r2SCAN + spin-orbit coupling predicts that CrMnGaC [P-3m1, no. 164] has a magnetocrystalline anisotropy constant of 0.57 MJ/m³ and a magnetic anisotropy ΔE of 0.081 meV per magnetic atom.

r²SCAN predicts that Rb2BO2(OH) [Pnma] has an absolute value of the nuclear quadrupole coupling constant of boron of 2.43 MHz and a highest nuclear quadrupole resonance frequency of boron of 1.32 MHz.

r²SCAN gives Y3MnC3 [Cmcm] a worst-axis resistivity scaling figure of merit ρ<sub>0</sub> × λ of 49.7 ×10⁻¹⁶ Ω m².

r²SCAN gives Sc<sub>8</sub>CO<sub>3</sub>N<sub>3</sub> [R-3m, no. 166] a volume per atom of 12.2 A^3/atom.

r2SCAN+rVV10 predicts that 2H-MoSe<sub>2</sub> has an incompressibility of 50 GPa. In experiments on MoSe2 (P63/mmc), the bulk modulus is 45.7 GPa.

r²SCAN predicts that Cr<sub>2</sub>Ni<sub>9</sub>Ge [P4/mmm, no. 123] has an incompressibility of 199 GPa.

r²SCAN predicts that ScCoCuIn [F-43m] has a d ln M/d ln V of 0.68 and an incompressibility K of 107 GPa.

r²SCAN gives LaIrPdSb<sub>2</sub> [P4/nmm, no. 129] an Im ε<sub>inter</sub> at ħω = 3 eV of 12 and an Im ε<sub>inter</sub> at ħω = 5 eV of 6.7.